RuCuZn2 (P4/mmm, tetragonal)
functional: GGA-PBEsol
formation energy: -0.1 eV per atom

CuGeSiP3 (Cc, monoclinic)
functional: HSE06
remark: doubtful: it includes the strain energy of another functional's geometry
formation energy: -0.2 eV per atom

SrMnNiSi2 (C2)
functional: HSE06
remark: doubtful: it includes the strain energy of another functional's geometry
formation energy: -0.2 eV per atom

PbAs2O2F8 (P-1)
functional: rev-vdW-DF2
formation energy: -1.9 eV per atom

ordered Mg0.25Cd0.5Zn0.25O (Pmm2, orthorhombic)
functional: r²SCAN+D3(BJ)
formation energy: -1.6 eV per atom

RuIrAg3Al5 (Cm)
functional: r²SCAN
formation energy: -0.3 eV per atom

Mo3Ru4Zn (R-3m, rhombohedral)
functional: r²SCAN+SOC
formation energy: 0.1 eV per atom

ordered Cd2Se0.5S0.5Po (Aem2, orthorhombic)
functional: HSE06
formation energy: -0.6 eV per atom

SrRuFeO6 (P-31m, trigonal)
functional: rev-vdW-DF2
remark: not the ground state; doubtful: it includes the strain energy of another functional's geometry
formation energy: -1.7 eV per atom

HfTiMn3Ge4 (Fmm2, orthorhombic)
functional: GGA-PBEsol
formation energy: -0.4 eV per atom

Ca4As2HBr (R3m, rhombohedral), R3m order with 30% unlike pairs
functional: PET-OMat-S (machine-learned potential)
remark: doubtful: the cell's symmetry or starting geometry may have kept it from a lower structure
formation energy: -1.1 eV per atom

Si3H10Cl2N2O4 (P-1, triclinic)
functional: rVV10
formation energy: -0.2 eV per atom

MgNi2Zn3Si2 (P3m1)
functional: OFR2
remark: doubtful: it includes the strain energy of another functional's geometry
formation energy: -0.2 eV per atom

Pd3TeSe5 (R3, rhombohedral)
functional: LDA
remark: doubtful: it includes the strain energy of another functional's geometry
formation energy: -0.3 eV per atom

PbSn5S6 (C2/m, monoclinic)
functional: r²SCAN+rVV10
remark: doubtful: it includes the strain energy of another functional's geometry
formation energy: -0.5 eV per atom

TaNb2W5 (Cmmm, orthorhombic)
functional: PET-MAD-S 1.6 (machine-learned potential)
formation energy: 0.0 eV per atom